First-principles data

rhombohedral Fe1 Lu1 O3 [R-3c]
functional: HSE12s
remark: doubtful
theoretical band gap: 3.13 eV
measured: Fe1 Lu1 O3 (orthorhombic): optical gap 2.06 eV (powder, direct, UV-vis Tauc plot)

SrPdH6 [R-3m], -2.25% uniaxial strain along [0001]
functional: OFR2
volume per atom: 9.9 Å^3/atom

Ni3Sn [P63/mmc], +0.8% biaxial strain in the (10-10) plane
functional: HSE06
remark: without LO-TO splitting
maximum zone-center phonon frequency (no LO-TO splitting): 257 cm^-1

tetragonal Ag1 Ga1 Zr4 [I422], -1.6% uniaxial strain along [100]
functional: LDA
density of states within about 0.2 eV of the Fermi energy: 1.176 states/eV per atom